Task: estimate the GGA-PBEsol result for the (11-20) facet of Na2HCl [R-3m] (d_slab = 3.7 Å).
Answer: ionization potential (IP) 4.83 eV

Q: What does PET-OMat-S (machine-learned potential) give for the (110) facet of L21 MnNi2Si (d_slab = 6.0 Å)?
A: The γ_surf is 1.52 J/m².

Task: estimate the HSE06@PBE result for the (110) facet of tetragonal SiS2 [I-42d] (d_slab = 8.0 Å).
Answer: EA 4.06 eV

Task: estimate the GGA-PBE result for the (0001) facet of ScInO3 [R-3] (d_slab = 9.7 Å).
Answer: ionization potential (IP) 6.21 eV

Q: What does r²SCAN give for Co4HfZrSi2Ge2 [Amm2] (remark: doubtful: it includes the strain energy of another functional's geometry)?
A: The ΔEf is -0.57 eV/atom.

Task: estimate the r²SCAN+D3(BJ) result for a sheet of stibnite Sb2S3 [Pnma] (2 layers).
Answer: energy of cleavage 0.48 J/m²

Q: What does GGA-PBEsol give for the (11-20) surface of NaAgClBr [R3m] (6.1 Å film)?
A: The average nearest-neighbor distance ⟨dNN⟩ is 2.583 Å, the film thickness measured between the outermost atomic centers is 4.376 Å and the smallest interatomic separation is 2.476 Å.

Task: estimate the DFT-LDA result for a neutral vacancy on the N sublattice (next to 4 In and 2 Sc) in ScInN2 [P4/mmm] (32-atom cell, chemical potentials of the pure elements) (remark: doubtful: it includes the strain energy of another functional's geometry).
Answer: formation energy E_f 2.13 eV

Q: What does SevenNet-0 (machine-learned potential) give for Si6GeC2Sn3 [Cm] (remark: doubtful: it relaxed to a cell whose proportions differ from the given one's by over 8%)?
A: The bulk modulus is 69 GPa.

Task: estimate the PET-OMAD-S (machine-learned potential) result for Sn2SeS3 [R-3m].
Answer: mean atomic volume 23.7 Å^3/atom

Task: estimate the PBE+D3(BJ) result for a neutral vacancy on the Al sublattice in Ga3AlPAs3 [Pm] (32-atom cell, chemical potentials of the pure elements) (remark: doubtful: it includes the strain energy of another functional's geometry).
Answer: formation energy E_f 3.86 eV

Task: estimate the GGA-PBEsol result for the (100) facet of orthorhombic MgSiO3 perovskite (d_slab = 4.9 Å).
Answer: γ_surf 1.32 J/m²

Task: estimate the GGA-PBE result for InGaNAs [R3m].
Answer: length of lattice vector a 3.810 Å, length of lattice vector c 18.75 Å, mass density 5.779 g/cm3, average nearest-neighbor distance ⟨dNN⟩ 2.157 Å and smallest interatomic separation 1.963 Å

Task: estimate the GGA-PBE result for TiMoCo6 [P-6m2].
Answer: length of lattice vector a 5.082 Å and length of lattice vector c 4.086 Å

Q: What does PBE+D3(BJ) give for FeCoO4 [P2/m]?
A: The mean atomic volume is 10.4 Å^3/atom.

Task: estimate the HSE06@PBE result for a neutral F interstitial defect in cristobalite-type GeO2 [P4_12_12] (24 atoms per supercell).
Answer: theoretical gap between the highest occupied and lowest unoccupied levels 2.650 eV, net spin magnetic moment per cell 1 μB and maximum local spin moment 0.374 μB

Q: What does GGA-PBEsol give for a neutral vacancy on the vanadium sublattice in VSi2 [P3_112] (27 atoms per supercell)?
A: The density of states within about 0.4 eV of the Fermi energy is 0.428 states/eV per atom.

Q: What does GGA-PBE give for AlInN2 [P3m1]?
A: The mass density is 5.317 g/cm3, the average nearest-neighbor distance ⟨dNN⟩ is 1.967 Å, the average distance d_avg from Al to the 4 nearest atoms is 1.971 Å and the average distance d_avg from In to the 4 nearest atoms is 2.137 Å.

Task: estimate the PET-OMat-S (machine-learned potential) result for In2Ga3As4Sb [Cm] (remark: without LO-TO splitting).
Answer: highest Γ-point phonon frequency 238 1/cm

Q: What does GGA-PBEsol give for Ti2TaNbCo12 [I4/mmm]?
A: The density of states within about 0.4 eV of the Fermi energy is 1.196 states/eV per atom and the E_mix (ref. TiNbCo6 and TiTaCo6, both P4/mmm) is 0.048 meV per atom.

Q: What does GGA-PBE give for RuCoSi2 [P2_1]?
A: The ΔEf is -0.58 eV/atom.

Q: What does GGA-PBE give for the (010) surface of In3PAsSb [Imm2] (8.9 Å film)?
A: The theoretical lowest direct band-gap energy E_dir is 0.574 eV.

Task: estimate the GGA-PBE result for MgTaNbO6 [P4_2nm].
Answer: length of lattice vector a 4.772 Å, length of lattice vector c 9.236 Å, mass density 6.222 g/cm3, average nearest-neighbor distance ⟨dNN⟩ 2.003 Å and smallest interatomic separation 1.982 Å

Task: estimate the WC result for the (100) facet of TiCrO4 [Pmn2_1] (d_slab = 8.7 Å).
Answer: magnetic moment 0.33 μ_B/atom